Calculated properties

ditantalum silicide (I4/mcm), freestanding 0.78 nm thick membrane with (101) surface orientation, made, 12 atomic layers thick, terminated on each side by Ta 0.34 Å above the next Si plane before relaxation, current in the [010] direction at 300 K; PBEsol on rescaled r2SCAN geometries (remark: not checked against measurements); ballistic conductance per width: 4.00 G₀/nm; ballistic conductance per cross-sectional area: 0.398 ×10¹⁵ S/m²; ratio to the bulk's ballistic conductance per area: 1.01; ratio to the bulk's conductivity (at the same constant relaxation time): 0.600